DFT results

BaAsPN4 (space group Cc); r2SCAN meta-GGA; formation enthalpy: -0.52 eV/atom
Ni3SbSn2 (space group P6/mmm); rSCAN (remark: doubtful: it includes the strain energy of another functional's geometry); formation enthalpy: -0.13 eV/atom
BaCaIrAgN (space group #74), (001) in-plane biaxial strain of -0.5%; r2SCAN meta-GGA; lattice constant a: 7.497 Å; b lattice parameter: 7.579 Å; c-axis length: 7.841 Å; mass density: 7.328 g/cm3; mean nearest-neighbour (NN) spacing: 2.506 Å; min. Ag–1NN distance: 3.308 Å
Li$_2$AgPSe$_2$S$_2$ (space group #42); GGA-PBEsol; volume per atom: 20.9 Å^3/atom
FrRb$_2$Ag$_3$As$_2$ (space group #166); HSE06 hybrid DFT; theoretical E$_g$^dir: 1.967 eV
Zn$_2$GeSiN$_4$ (space group #121); optB86b-vdW; volume per atom: 10.9 Å^3/atom
Ti$_3$RhAl$_3$Sn$_2$ (space group #189); GGA-PBEsol; frequency of the lowest Γ-point optical mode (negative values denote imaginary frequencies): 58.63 cm^-1
TiFe (space group #65); r2SCAN meta-GGA (remark: doubtful); magnetic moment per atom: 0.31 μB/atom
Cs2PdSe2 (space group Immm); MS1; formation enthalpy: -0.97 eV/atom
AlBNAs (space group #38); r²SCAN+D3(BJ); formation enthalpy: -0.65 eV/atom
Ba$_2$HgO$_2$Br$_2$ (space group #12); r2SCAN meta-GGA; frequency of the lowest Γ-point optical mode (negative values denote imaginary frequencies): 61.83 cm^-1; direction-averaged optical dielectric constant: 3.623; directionally averaged long-wavelength refractive index: 1.903
YZn2GaAl (space group Imm2); MACE-MPA-0 (machine-learned potential); formation enthalpy: -0.43 eV/atom
Ga2Al3PBi4 (space group R3m); WC; density of states N(E) averaged over approximately E$_F$ ± 0.2 eV: 0.057 states/eV per atom
Ta$_6$Zn$_2$GaAl$_3$ (space group #5); HSE06 hybrid DFT; density of states N(E) averaged over approximately E$_F$ ± 0.4 eV: 0.294 states/eV per atom; energy of mixing ΔE$_{mix}$ (reference states: Ta$_2$ZnAl and Ta$_2$GaAl, both in space group Amm2): -12.94 meV/atom
Cs$_2$Rb$_2$BeAsP (space group #160), (0001) in-plane biaxial strain of +0.75%; GGA-PBEsol (remark: without LO-TO splitting); highest Γ-point phonon frequency: 812 cm^-1
InAlB$_2$P$_4$ (space group #25), external pressure of 5 GPa; r2SCAN meta-GGA (remark: without LO-TO splitting); highest Γ-point phonon frequency: 683 cm^-1
YZrP$_2$ (space group #12); r²SCAN+SOC; volume per atom: 20.4 Å^3/atom
Ba$_2$AgSb (space group #160); PET-MAD-S 1.6+D3(BJ) (machine-learned potential); elastic constant C$_{44}$: 12.05 GPa; Hill-averaged Poisson ratio: 0.317; longitudinal acoustic velocity (polycrystalline average): 2.874 km/s; S-wave velocity of the polycrystalline material: 1.487 km/s; elastic-constant Debye temperature T$_D$: 141.8 K
Zn$_2$Hg$_4$Se$_3$S$_3$ (space group #1); HISS+SOC; theoretical band gap E$_g$: 1.27 eV
Sc2ZnSiO6 (space group R3); r2SCAN meta-GGA; volume per atom: 10.7 Å^3/atom
ScIn$_3$Bi$_2$O$_4$ (space group #38); HSE06 hybrid DFT; density of states N(E) averaged over approximately E$_F$ ± 0.4 eV: 0.202 states/eV per atom
VNbW$_2$C$_2$ (space group #6), lattice parameters set to TaNbW$_2$C$_2$ values; HISS; density of states N(E) averaged over approximately E$_F$ ± 0.2 eV: 0.371 states/eV per atom
PdSnTe$_2$ (space group #166); DFT-LDA; density of states N(E) averaged over approximately E$_F$ ± 0.2 eV: 0.541 states/eV per atom; average Fermi velocity: 8.496 10⁵ m/s
Al2LuYO6 (space group R-3, #148), using the YScAl2O6 cell parameters; HSE06+BSE (remark: doubtful); binding energy of the lowest zero-momentum exciton: 0.861 eV; lowest bright exciton energy: 5.774 eV; n$_{BSE}$(589 nm): 1.920
CaCdAsH (space group #186), +1.5% uniaxial strain parallel to [11-20]; GGA-PBEsol; frequency of the lowest Γ-point optical mode (negative values denote imaginary frequencies): 59.65 cm^-1
alpha-Sb$_2$Te$_3$, strained +3.6% in shear between [11-20] and [0001]; MACE-MPA-0+D3(BJ) (machine-learned potential); frequency of the lowest Γ-point optical mode (negative values denote imaginary frequencies): 51.91 cm^-1
Be$_2$SnSiP$_4$ (space group #82), (001) in-plane biaxial strain of +2%; r2SCAN meta-GGA; total (electronic + ionic) dielectric constant: 11.1
Zr$_3$PdZn$_2$ (space group #99); GGA-PBEsol; formation enthalpy: -0.38 eV/atom
Ni2B (space group I4/mcm); PET-MAD-S 1.6 (machine-learned potential); frequency of the lowest Γ-point optical mode (negative values denote imaginary frequencies): 127.8 cm^-1
Ti$_2$Sn (space group #194); HSE06 hybrid DFT (remark: doubtful: it includes the strain energy of another functional's geometry); formation enthalpy: -0.38 eV/atom
Mg2GeO4 (space group Fd-3m); PET-MAD-S 1.6 (machine-learned potential); average lattice thermal conductivity at 300 K: 32.04 W/m-K; directionally averaged lattice thermal conductivity at 300 K without isotope scattering: 33.47 W/m-K
Mg$_2$Zn$_2$S$_3$Se (space group #156); r2SCAN meta-GGA; frequency of the lowest Γ-point optical mode (negative values denote imaginary frequencies): 43.66 cm^-1; direction-averaged optical dielectric constant: 4.735; directionally averaged long-wavelength refractive index: 2.176; signed birefringence (n$_ε$ − n$_ω$): -0.034